First-principles data

RPBE at r2SCAN's lattice run on wurtzite GaN [P63mc], B on Ga's site next to interstitial N, charge +2, Cs symmetry finished: average distance between the defect N atom and 2 neighboring N atoms = 1.402 angstrom, ⟨d(B–N)⟩ over 3 N neighbors of the defect B = 1.462 angstrom
r2SCAN molecular dynamics run on α-Al2O3(0001) originally bare, then O → 2 F substitution at 2.9 per nm², recoil ejection of F from the surface, outward normal impulse on the fluorine atom, bound to the surface via 2 aluminum neighbors and recessed 0.32 Å from the highest atom, recoil energy 10.07 eV, one trajectory in a 1.37 nm² cell at 0 K (remark: the fragment may still share charge with the slab where its flight was stopped) finished: change in potential energy ΔU at t = 5.44 fs = 1.26 eV, change in potential energy ΔU at t = 11.45 fs = 3.16 eV, change in potential energy ΔU at t = 17.13 fs = 4.43 eV, change in potential energy ΔU at t = 24.88 fs = 5.53 eV, change in potential energy ΔU at t = 33.71 fs = 6.25 eV, change in potential energy ΔU at t = 41.86 fs = 6.69 eV
RPBE//rev-vdW-DF2 run on reaction (EtCp)* → cyclo[C(CH2CH2)CHCHCHCH]* + H* on Al/Ru-terminated RuAl(110) (remark: not checked against measurements) finished: reaction energy with each species adsorbed separately = 0.03 eV
HSE run on m-ZrO2, (Si_Zr + Y_Zr) complex, charge 0, spin 1/2, about C1 symmetry, nucleus: Y with 7 O at 2.14 to 2.39 Å, part of the defect, 4.01 Å from the atom with the most spin (remark: a lower, rearranged state exists; the isotropic part lacks core polarization) finished: isotropic part of the ⁸⁹Y hyperfine tensor = 0.18 MHz, ⁸⁹Y uniaxial hyperfine constant (A∥ − a_iso)/2 = -0.03 MHz
harmonic transition-state theory on r2SCAN+rVV10//rev-vdW-DF2 run on dissociation of adsorbed SiH2I2 into SiH2I* and I* on the Co/Si-terminated (100) surface of CoSi at an EtCp precoverage of 1.9 nm⁻², periodic surface cell of 1.56 square nanometres (remark: the same calculation in rev-vdW-DF2 missed its lab check on clean surfaces' barriers; the barrier may be too low, as DFT didn't follow the whole path; the slab's lower magnetic state isn't used) finished: log10 kb (s⁻¹ per site, unit coverages) at 300 °C = -2.7, log₁₀ of the reaction probability per gas-surface collision at 300 °C, without blocking by the layer = 0.0
HISS run on SiO2 on Si(001) (model 3), Si dangling bond (backed by three Si, a centre of the Pb family) with added Br near the interface, 0.9 Å into the Si from interface 1 (remark: one site in one model; the site was built around H, so may be tight; a lower structure may be missing; not checked against measurements) finished: binding energy of Br relative to a free Br atom (positive if bound), charge state 0 before and after binding = 3.20 eV, Br binding energy with respect to the isolated atom, Fermi energy at the valence-band edge of Si (positive if binding is favourable) = 3.12 eV, binding energy referenced to a single Br atom in vacuum (Fermi level midway between the Si VBM and CBM, positive for exothermic binding) = 3.20 eV, binding energy Eb with respect to a free Br atom (EF at the Si CBM, Eb > 0 if bound) = 2.98 eV
B3LYP-D4/C-PCM with no outer waters run on [Ge(C4H5O5)(OH)3] dissolved in water, tetrahedral, singlet, ligand bound by 1 alcohol O, protonated at carboxyl O ×2; ligand, in any protonation state: L-malate finished: bond distance d(O–H) for the H with the most positive atomic charge = 0.974 angstrom, zero-point energy = 371.4 kJ mol⁻¹, CN(Ge) = 4
r2SCAN molecular dynamics run on initially adsorbate-free Cu(111) slab with S added at an areal density of 9.1 nm⁻², recoil ejection of S from the surface, outermost S atom with 3 S-Cu bonds to the surface, 6.884 eV recoil along the outward surface normal, 0.66 nm² cell, 0 K, single trajectory finished: F_restoring on S at t = 8.45 fs = 3.27 eV/Å, F_restoring on S at t = 18.21 fs = 4.00 eV/Å, F_restoring on S at t = 30.67 fs = 2.48 eV/Å, F_restoring on S at t = 44.03 fs = 1.77 eV/Å, F_restoring on S at t = 68.84 fs = 0.81 eV/Å, F_restoring on S at t = 98.54 fs = 0.38 eV/Å